First-principles data

| Compound | Symmetry | Case | Method | Remark | Result |
|---|---|---|---|---|---|
| reaction MoHCp(CO)3* + O* → MoHCp(CO)2* + CO2* on Mo(110) precovered with 11.4 O per nm² | - | surface cell area 1.75 nm² | RPBE//rev-vdW-DF2 | the layer has a lower arrangement that the search missed; the barrier may be far too high, as the path may not begin at the reactant's lowest pose; the layer rearranges into a higher form than its reference, and a lower one may exist; the clean surface's cell may differ in width; the clean surface's value is doubtful | change in apparent activation energy relative to the clean surface, both measured from the gas phase 4.42 eV |
| cubic CdTe | - | tellurium divacancy, most stable geometry for each charge state | HSE06 | not checked against measurements | (2+/0) CTL above the VBM 1.13 eV; pressure coefficient of the (+2/0) transition level relative to the valence band maximum -182 meV/GPa; d[EC − ε(+2/0)]/dP 268 meV/GPa |
| aqueous [Pt(C2H7NO)2]²⁺ | - | square planar, singlet, ligand bound by 2 alcohol OH and 2 amine N, protonated at coordinated alcohol O ×2; ligand, in any protonation state: ethanolamine | B3LYP-D4/C-PCM with no outer waters | - | highest harmonic vibrational frequency 3727 cm⁻¹ |
| glassy HfOF2 | - | reaction Hf* + 4 F* + 2 HI(g) → Hf vacancy + HfF2I2(g) + 2 HF(g) at a top Hf atom (originally bonded to 6 F), 1.39 nm² surface cell | RPBE//r2SCAN+rVV10 | r2SCAN+rVV10 missed its lab check on which materials etch; one site of one small amorphous model | net reaction energy per atom removed 1.48 eV |
| free-standing TiO2(110) thin film (rutile, P42/mnm, 6 cation layers) | - | p(2×1), clean surfaces, 1 Mg on Ti sites plus 1 O vacancy per 38 Å², dopants one cation layer below the surface | r2SCAN on r2SCAN+rVV10 geometries | not checked against measurements | solution energy (taking up rock-salt MgO and giving off rutile TiO2) 1.574 eV per Mg; ΔE_vac(doped) − ΔE_vac(undoped) with ΔE_vac taken as dopant-side face minus far face -0.76 eV |
| OH/H-terminated Si(100)-(2×1) (one of each per dimer, all OH on the same side of the dimer row) | - | reaction O-H* + O-Sn(NMe2)3* → (O)2Sn(NMe2)2* + HNMe2 (later ligand exchange; following O-H* + Sn(NMe2)4 → O-Sn(NMe2)3* + HNMe2; the grafted Sn is bonded to one O of the surface), 1.18 nm² supercell | HSE06-D3(BJ)//r2SCAN+rVV10 with a CCSD(T) cluster correction | r2SCAN+rVV10 missed its lab check on barriers; may be largely strain | energy barrier 0.36 eV; reverse barrier from the adsorbed products 0.63 eV; overall energy barrier including desorption (largest rise from any state to a subsequent one) 0.53 eV |
| amorphous In-Ga oxide (In:Ga = 1:2) | - | Ga atom (bonded to 5 O; to 4 O without the defect; 3.45 Å from the defect) at an O vacancy holding two H (charge +2; as one H on metal and a hydroxyl; the missing O was bonded to 2 In and 1 Ga; nearest metals Ga at 1.9 Å, In at 2.3 Å, In at 2.4 Å, In at 3.4 Å and Ga at 3.5 Å) | r2SCAN | not checked against measurements; a learned potential made the glass; includes a lasting rearrangement of the glass; without the cell's charged background, about 0.2 eV higher per unit of positive charge; with the core hole its sign may differ | initial-state Ga 1s core-level shift (CLS) from the mean Ga binding energy in the defect-free film -0.15 eV; initial-state contribution to the Ga 1s binding energy shift, referenced to the same atom with no defect present -0.19 eV |
| amorphous ternary oxide containing indium and zinc in a mole ratio of 2 to 1 | - | O atom (bonded to 2 In and 1 Zn; 3.46 Å from the defect) at interstitial H (charge +1; as a hydroxyl; nearest metals Zn at 2.4 Å, In at 2.5 Å, Zn at 2.5 Å, In at 2.9 Å and Zn at 3.1 Å) | r2SCAN | not checked against measurements; a learned potential made the glass; without the cell's charged background, about 0.2 eV higher per unit of positive charge; with the core hole its sign may differ | initial-state O 1s core-level shift (CLS) from the mean O binding energy in the defect-free film -0.45 eV; initial-state contribution to the O 1s binding energy shift, referenced to the same atom with no defect present 0.25 eV |
| tetragonal Ti2CN | I41/amd, no. 141 | nickel replacing nitrogen, alloy with an ordered atomic arrangement | optB86b-vdW on r2SCAN geometries | not checked against measurements | defect formation energy of dissolved Ni, chemical potentials set by bulk Ni and N2 5.36 eV |
| Mo replacing Al near the interface of amorphous Al2O3 on a single MoS2 layer | - | d = 2.3 Å from interface 1 into a-Al2O3, local coordination 4 × O | TASK | one site in one model; one charge is only metastable; includes a wider rearrangement of the stack; not converged with the cell's size; a broken-symmetry spin state; its depth differs with its charge; the same calculation in HSE06 missed its lab check | (0/-1) charge transition level above the VBM of monolayer MoS2 3.19 eV |
| cubic Mo3Al | Pm-3n, no. 223 | vacancy-assisted zirconium migration, substitutional on the Mo site, paired with V_Mo | RPBE on r2SCAN geometries | the same calculation in r2SCAN missed its lab check; an upper bound | activation energy for diffusion with a frozen-in vacancy concentration 3.08 eV |
| amorphous ternary oxide containing indium and gallium in a mole ratio of 3 to 1 | - | O atom (neighbours Ga at 1.96 Å (which has 5 O), In at 2.22 Å (4 O), In at 2.25 Å (6 O), In at 2.27 Å (5 O); 2.55 Å from the defect) at an O vacancy holding one H (charge -1; as H on metal; the missing O was bonded to 3 In and 1 Ga; nearest metals In at 2.1 Å, In at 2.2 Å, Ga at 2.5 Å, In at 2.7 Å and In at 3.6 Å) | r2SCAN | such values missed their lab check; a learned potential made the glass; it may ionize in a larger cell; metals trap two of the electrons, and in HSE06 such forms are almost never as stable as charge +1 | electric quadrupole coupling constant C_Q of the O-17 nucleus -1.62 MHz; EFG asymmetry parameter η 0.66 |